DFT results

Q: What does rev-vdW-DF2 give for the reaction Al(C2H5)(acac)* → Al(acac)* + C2H5* on Al/Ru-terminated RuAl(110) (acac: acetylacetonate) (remark: this method missed its lab check)?
A: The E_a from the adsorbed reactant is 0.50 eV.

Q: What does r2SCAN+rVV10//rev-vdW-DF2 give for HCHO(ads) → CH₂(ads) + O(ads) on the Rh(100) surface (remark: the same calculation in rev-vdW-DF2 missed its lab check)?
A: The E_a from the adsorbed reactant is 1.11 eV and the saddle-point energy with respect to the gaseous reactant is -0.74 eV.

Task: estimate the r2SCAN+rVV10//rev-vdW-DF2 result for the dissociation step SiH₃CH₃(ad) → CH₃(ad) + SiH₃(ad) on Co/Si-terminated CoSi(100) precovered with 13.7 × 10¹⁴ Si atoms/cm² (1.17 nm² surface supercell) (remark: the same calculation in rev-vdW-DF2 missed its lab check on clean surfaces' barriers; the slab's lower magnetic state isn't used).
Answer: E_a from the adsorbed reactant 1.74 eV, E_a,rev (from separately adsorbed products) 2.89 eV and saddle-point energy with respect to the gaseous reactant 1.41 eV

Task: estimate the rev-vdW-DF2 result for the reaction Mo(CH3C(CH2)(CH3)N)((CH3)3CN)(N(CH3)2)2* → Mo((CH3)3CN)(N(CH3)2)2* + CH3C(CH2)(CH3)N* on Mo/N-terminated β-Mo2N(001) (remark: this method missed its lab check).
Answer: E_a from the adsorbed reactant 1.18 eV

Task: estimate the rev-vdW-DF2 result for MoF₅* → MoF₄* + F* on tetragonal MoSi₂(112), Si-terminated, 6.5 CH₃ nm⁻² precoverage (1.24 nm² surface supercell) (remark: this method missed its lab check on clean surfaces' barriers; the surface itself rearranges; the layer rearranges into a higher form than its reference, and a lower one may exist; the layer has a lower arrangement that the search missed; the saddle has no imaginary mode on a rigid slab; may include a further rebuilding of the surface).
Answer: E_a from the adsorbed reactant 0.30 eV

Q: What does rev-vdW-DF2 give for HCOOH* → HCOO* + H* on Mo(110) already carrying 5.3 × 10¹⁴ I adatoms/cm² (1.12 nm² surface supercell) (remark: this method missed its lab check on clean surfaces' barriers; the layer rearranges into a higher form than its reference, and a lower one may exist)?
A: The E_a from the adsorbed reactant is 0.30 eV, the E_a,rev (from separately adsorbed products) is 1.43 eV and the ΔE_TS relative to the clean surface (gas-phase reference for both) is 0.55 eV.

Task: estimate the RPBE//rev-vdW-DF2 result for the reaction Al(CH3)2(Cp)* → Al(CH3)(Cp)* + CH3* on Al-terminated Ni2Al3(10-11) (remark: an adsorbate's ring lies on the surface, and has nearly left its metal).
Answer: E_a from the adsorbed reactant 0.19 eV

Q: What does rev-vdW-DF2 give for the dissociation of SiH₃N(C(CH₃)(NCH(CH₃)₂))(CH(CH₃)₂)* into SiH₂N(C(CH₃)(NCH(CH₃)₂))(CH(CH₃)₂)* and H* on Ni-terminated δ-Ni₂Si(100) (b < a < c setting) (remark: this method missed its lab check; a lower, chelated state may have been missed; it probably has a faster way to split; the top lies below the separated reactants or products)?
A: The E_a from the adsorbed reactant is -0.02 eV.